[GGA-PBEsol] Ag3Pd3Sn2 in Pm, No. 6: mean distance from the Pd site to its 12 nearest neighbours = 2.877 Å
[GGA-PBE] Co3Pd in C2/m: mean distance from the Pd site to its 12 nearest neighbours = 2.609 Å